Simulation summary

Task: estimate the r2SCAN meta-GGA result for an extra B atom in amorphous Cu50Ta50 (relaxed from the largest voids, mean over sites) (remark: a learned potential made the glass).
Answer: Q<sub>B</sub>(B), relaxed site -0.96 e, atomic volume of B at its relaxed site from Bader analysis 10.1 Å^3, B magmom, relaxed site 0 Bohr magnetons and d<sub>min</sub>(B–X) at rest, X = any neighbouring atom 2.04 Å

Task: estimate the r2SCAN on r2SCAN+rVV10 geometries result for a B atom (in B2H6; bonded to 4 H) of reacted B2H6 (rearranged) on hydroxylated hexagonal La2O3(0001), with 10.0 OH per nm² (coverage 0.83 per nm²) (remark: one of several forms of this termination; the surface is metastable, as it has a lower form; other products may be lower; a little less sure, as it converged slowly).
Answer: Bader charge of B with the core hole (hole charge included) -0.03 e and core-hole-induced increase in the adsorbate's Bader electron count (overestimates CT) 0.20

Q: What does r2SCAN meta-GGA give for B bound to the N vacancy in WN (Pm-3m) (B coordinated by 6 W)?
A: The Bader charge on B is -1.05 e and the V<sub>Bader</sub>(B) is 8.4 Å^3.

Q: What does r2SCAN meta-GGA give for a single B atom inserted into amorphous Ti<sub>42</sub>Si<sub>8</sub>N<sub>50</sub> (in one cell, at the highest saddle of the easiest endless path, with nearby atoms N 1.50, N 1.52, Ti 2.13, Ti 2.13, Ti 2.27, Ti 2.34, Ti 2.47, Ti 2.65 Å away) (remark: a learned potential made the glass)?
A: The B Bader charge is 0.50 e, the estimated boron partial volume v_B is 15.4 Å^3 and the max. displacement u<sub>max</sub> of the host atoms (reached by Ti) is 0.76 Å.

Q: What does r2SCAN meta-GGA give for the point defect B<sub>i</sub> in TaN (P-62m) (lowest-energy site, kick-out configuration with B on the N site, B coordinated by 1 N, host N displaced from lattice sites)?
A: The Bader charge on B is -0.65 e and the V<sub>Bader</sub>(B) is 8.8 Å^3.

Task: estimate the r2SCAN on r2SCAN+rVV10 geometries result for a B atom (bonded to 3 F, and to N of the surface) of intact adsorbed BF3 on bare GaN(10-10) (coverage 1.01 per nm²) (remark: partly dissociated, with a bond stretched by over 18%).
Answer: Bader charge on B in the ground state 2.42 e, Bader charge of B with the core hole (hole charge included) 2.03 e and core-hole-induced increase in the adsorbate's Bader electron count (overestimates CT) 0.72